Ir_Al in GaAlSb2 [P-4m2] (alloy with an ordered atomic arrangement) was studied in r2SCAN+rVV10, where its nearest-neighbor Ir-Sb distance (charge state +1) equals 2.55 Å and its displacement of Ir from the lattice site in charge state +1 equals 0.03 Å.